According to DFT (r2SCAN), tetragonal Fe-Al compound Fe2Al (I4/mmm) has a reflectance dip wavelength of 560 nm and a reflectivity at the dip wavelength of 49 %. At the hybrid DFT (HSE06) level, Si3CCl8 (P-1) shows a calculated minimum direct energy gap of 5.88 eV and a calculated E_gap with SO coupling of 5.81 eV. According to DFT (r2SCAN), tetragonal Hf-Ti-Zn compound HfTiZn (P4/mmm) has a minimum Ti–Zn interatomic distance of 2.76 angstrom and a minimum Hf–Zn interatomic distance of 2.88 angstrom. At the r2SCAN+rVV10 level, tetragonal YBi2Cu2O4Te2 (I4/mmm) shows a shear modulus μ of 39.5 GPa, a tensile modulus of 100 GPa, a Poisson's ratio σ of 0.27, a density of 7.96 g/cm3, a bulk modulus −V(∂P/∂V) of 67.5 GPa and an A_U of 0.56. At the DFT (r2SCAN) level, orthorhombic CsBiUO6 (cesium bismuth uranium oxide) (Imma) shows a r2SCAN-calculated gap in the absence of spin-orbit effects of 1.41 eV. At the DFT (r2SCAN) level, cubic CrAsSe (P213) shows a mean Bader effective charge Q_B of Cr of 1.12 e, a mean Bader effective charge Q_B of As of -0.42 e and a mean Bader effective charge Q_B of Se of -0.70 e. According to DFT (r2SCAN), tetragonal Sr-Sc-Hf-Pt compound SrScHfPt2 (I-4m2) has a reflectance at 450 nm of 37 %, a reflectance at 550 nm of 46 %, a reflectance at 633 nm of 42 % and a reflectance at 650 nm of 42 %. At the hybrid DFT (HSE06) level, orthorhombic IrInGe (iridium indium germanide) (Pnma) shows a calculated band-gap energy of 0.00 eV. At the DFT (r2SCAN) level, rhombohedral NaIrF6 (sodium iridium fluoride) (R-3) shows a ΔE_f of -2.08 eV per atom. At the DFT (r2SCAN) level, orthorhombic Mg-Ni-Sn compound MgNiSn2 (Cmcm) shows a spectral width of the indefinite-permittivity range of 0.00 eV and an absorptive part ε_2 of the interband dielectric function averaged from 800 to 2500 nm of 47. At the DFT (r2SCAN) level, Li2PdAl (F-43m) shows a L* value of 93, an a* value of -3, a b* value of 11 and a C* value in CIELAB color space of 11. At the DFT (r2SCAN) level, ZrRhAu2 (I-4m2) shows an interband contribution to ε_2 at 0.5 eV of 0.45, an interband contribution to ε_2 at 0.75 eV of 1.4, an interband contribution to ε_2 at 1 eV of 6.4, an interband contribution to ε_2 at 1.25 eV of 14, an interband contribution to ε_2 at 1.5 eV of 29 and an interband contribution to ε_2 at 2 eV of 25. According to DFT (r2SCAN), orthorhombic Zr-Rh-Ir compound Zr6Rh5Ir (Immm) has a density of states at the Fermi level with spin-orbit coupling of 0.80 per eV per atom and a cohesive energy per atom with spin-orbit coupling (SOC) of 6.33 eV per atom. At the DFT (r2SCAN) level, tetragonal Ni-Pd compound Ni2Pd (I4/mmm) shows a μ_Ni of 0.88 μ_B and a μ_Pd of 0.25 μ_B. According to DFT (r2SCAN), orthorhombic Ti-Mo-Zn compound Ti3MoZn (Cmcm) has a ρλ along the worst axis of 27.7 ×10⁻¹⁶ Ω m². According to DFT (r2SCAN), Sc3Co2Cu (P4/mmm) has a spontaneous magnetization of 0.13 T and a DOS spin polarization at E_F of 9 %.